Calculated properties

Compound; Symmetry; System; Functional; Remark; Result
orthorhombic Ta₂O₅ (tantalum(V) oxide); Cmmm, orthorhombic; +1% (100) biaxial strain; PET-OMAD-S (machine-learned potential); -; "energy relative to the unstrained cell 4.005 meV/atom; mean in-plane stress, positive in tension 4.609 GPa"
YInN2; Cm; +2.4% biaxial strain in the (010) plane; PET-MAD-S 1.6+D3(BJ) (machine-learned potential); -; "energy relative to the unstrained cell 16.52 meV/atom; mean in-plane stress, positive in tension 7.845 GPa"
trigonal AlGaCO; P3m1, trigonal; under uniaxial strain of +2.4% in the [0001] direction; MACE-MPA-0 (machine-learned potential); doubtful: it relaxed to a cell whose proportions differ from the given one's by over 8%; "energy relative to the unstrained cell 1.020 meV/atom; uniaxial stress, positive in tension 0.893 GPa"
monoclinic ordered Cd₀.₇₅Zn₀.₂₅S₀.₂₅Se₀.₇₅; Cm, monoclinic; biaxially strained by +3% in the (001) plane, cell otherwise fixed; Stillinger-Weber (force field); -; "energy relative to the unstrained cell 19.87 meV/atom; mean in-plane stress, positive in tension 3.930 GPa"
monoclinic ZnSiO₃ (zinc metasilicate); C2/m, monoclinic; biaxially strained by -2.4% in the (010) plane, cell otherwise fixed; vdW-DF2; -; "energy relative to the unstrained cell 15.89 meV/atom; mean in-plane stress, positive in tension -10.56 GPa"
orthorhombic TaMo₅ intermetallic; Cmmm, orthorhombic; -1% (001) biaxial strain; PBE; -; "energy relative to the unstrained cell 5.341 meV/atom; mean in-plane stress, positive in tension -5.128 GPa"
trigonal ordered In₀.₅Al₀.₅As₀.₅Sb₀.₅; P3m1, trigonal; under uniaxial strain of -3% in the [112̄0] direction; MACE-MPA-0 (machine-learned potential); -; "energy relative to the unstrained cell 4.287 meV/atom; uniaxial stress, positive in tension -1.548 GPa"
orthorhombic CrGe₂S₃; Immm, orthorhombic; under uniaxial strain of +1.2% in the [001] direction; SevenNet-l3i5 (machine-learned potential); doubtful: it relaxed to a cell whose proportions differ from the given one's by over 8%; "energy relative to the unstrained cell 0.230 meV/atom; uniaxial stress, positive in tension 0.332 GPa"
tetragonal ordered AlP₀.₅As₀.₅; P4̄m2, tetragonal; [100]–[001] shear strain: +1.8%; PBEsol; -; "energy relative to the unstrained cell 1.205 meV/atom; shear stress 0.985 GPa"
Cd2STe; P3m1; -0.5% uniaxial strain along [11-20]; PET-OMAD-S+D3(BJ) (machine-learned potential); -; "energy relative to the unstrained cell 0.084 meV/atom; uniaxial stress, positive in tension -0.198 GPa"
hexagonal AlB₂ (aluminium diboride); P6/mmm, hexagonal; biaxially strained by +2.25% in the (101̄0) plane, cell otherwise fixed; rSCAN; -; "energy relative to the unstrained cell 12.29 meV/atom; mean in-plane stress, positive in tension 10.01 GPa"
orthorhombic YAlO₃ (yttrium monoaluminate); Imma, orthorhombic; under uniaxial strain of -2.25% in the [100] direction; r2SCAN; -; "energy relative to the unstrained cell 6.271 meV/atom; uniaxial stress, positive in tension -8.650 GPa"
orthorhombic Si₂N₂O (disilicon dinitride oxide); Cmc2₁, orthorhombic; +2% (001) biaxial strain; MACE-MPA-0 (machine-learned potential); -; "energy relative to the unstrained cell 10.57 meV/atom; mean in-plane stress, positive in tension 6.945 GPa"
orthorhombic SnSi₂O₆; C222, orthorhombic; -1.6% (001) biaxial strain; MACE-MPA-0 (machine-learned potential); -; "energy relative to the unstrained cell 2.404 meV/atom; mean in-plane stress, positive in tension -1.453 GPa"
monoclinic GeSi₂N₄; Cc, monoclinic; +1% (010) biaxial strain; PET-OMAD-S (machine-learned potential); -; "energy relative to the unstrained cell 2.961 meV/atom; mean in-plane stress, positive in tension 4.672 GPa"
orthorhombic Ti₃MoAl₈ intermetallic; Amm2, orthorhombic; under uniaxial strain of -0.75% in the [100] direction; MACE-MPA-0 (machine-learned potential); -; "energy relative to the unstrained cell 0.274 meV/atom; uniaxial stress, positive in tension -0.738 GPa"
SnSi5C6; P3m1; +1% uniaxial strain along [0001]; PET-OMat-S (machine-learned potential); -; "energy relative to the unstrained cell 1.699 meV/atom; uniaxial stress, positive in tension 4.655 GPa"
trigonal MgBaNa₂P₂O₈; P3̄, trigonal; -2.25% (0001) biaxial strain; PBE; -; "energy relative to the unstrained cell 8.396 meV/atom; mean in-plane stress, positive in tension -4.685 GPa"
monoclinic magnesium zinc oxide (MgZn₆O₇); C2/m, monoclinic; under uniaxial strain of -2.4% in the [010] direction; PBEsol; -; "energy relative to the unstrained cell 3.953 meV/atom; uniaxial stress, positive in tension -5.467 GPa"
orthorhombic ordered Zr₀.₂₅Ti₀.₇₅Si₂; Amm2, orthorhombic; under uniaxial strain of +0.75% in the [100] direction; PBEsol; -; "energy relative to the unstrained cell 0.702 meV/atom; uniaxial stress, positive in tension 1.920 GPa"
cubic calcium gold arsenide (Ca₂AuAs); Fm3̄m, cubic; biaxially strained by +3% in the (110) plane, cell otherwise fixed; PBE; -; "energy relative to the unstrained cell 14.89 meV/atom; mean in-plane stress, positive in tension 3.062 GPa"
orthorhombic ordered Hf₀.₅Ti₀.₅O₂; Pmmm, orthorhombic; under uniaxial strain of -1.2% in the [100] direction; CHGNet 0.3.0 (machine-learned potential); -; "energy relative to the unstrained cell 1.698 meV/atom; uniaxial stress, positive in tension -3.878 GPa"
monoclinic AlIn₅P₂As₄; Pm, monoclinic; biaxially strained by -2.4% in the (001) plane, cell otherwise fixed; PET-MAD-S 1.6 (machine-learned potential); -; "energy relative to the unstrained cell 14.75 meV/atom; mean in-plane stress, positive in tension -3.902 GPa"
monoclinic ordered GeSe₀.₅Te₀.₅; Cm, monoclinic; -1% (010) biaxial strain; PBEsol; -; "energy relative to the unstrained cell 1.670 meV/atom; mean in-plane stress, positive in tension -1.057 GPa"
trigonal Mg₂PBr; P3m1, trigonal; biaxially strained by -3.6% in the (0001) plane, cell otherwise fixed; PBE; -; "energy relative to the unstrained cell 24.93 meV/atom; mean in-plane stress, positive in tension -5.066 GPa"
monoclinic indium aluminum nitride (InAl₅N₆); Cm, monoclinic; -1.2% (100) biaxial strain; PBEsol; -; "energy relative to the unstrained cell 3.613 meV/atom; mean in-plane stress, positive in tension -4.220 GPa"
rhombohedral SnPbSbCl; R3m, rhombohedral; +2% (0001) biaxial strain; PBEsol; -; "energy relative to the unstrained cell 3.986 meV/atom; mean in-plane stress, positive in tension 1.056 GPa"
orthorhombic Ga₃As₂Sb; Imm2, orthorhombic; -1.5% (001) biaxial strain; PBEsol; -; "energy relative to the unstrained cell 3.865 meV/atom; mean in-plane stress, positive in tension -1.623 GPa"
C40 tantalum digermanide; -; under uniaxial strain of -1.5% in the [0001] direction; PBEsol; doubtful; energy relative to the unstrained cell 4.776 meV/atom
trigonal indium aluminum nitride (InAl₂N₃); P3m1, trigonal; under uniaxial strain of -3% in the [11̄00] direction; PBEsol; -; "energy relative to the unstrained cell 8.094 meV/atom; uniaxial stress, positive in tension -6.930 GPa"
monoclinic lithium zinc oxide (LiZn₂O₃); C2/c, monoclinic; ε = -2.4% along [010], all other strain components zero; PBEsol; -; "energy relative to the unstrained cell 3.699 meV/atom; uniaxial stress, positive in tension -5.811 GPa"
MoSSe; -; sheet, in-plane strain: -1.5%, biaxial; PBEsol; -; "energy relative to the unstrained cell 7.104 meV/atom; mean in-plane stress, positive in tension -2.500 N/m"